{"compound": "tetragonal Ba5Bi2OSe", "space_group": "#123", "system": "in the unit cell of Ba5Bi2OTe", "method": "M06-SX", "computed minimum direct band gap [eV]": 0.980}
{"compound": "CoNi3Se4", "space_group": "P-43m", "system": "-1% biaxial strain in the (110) plane", "method": "HSE", "remark": "doubtful", "magnetic moment per atom [μ_B/atom]": 0.13}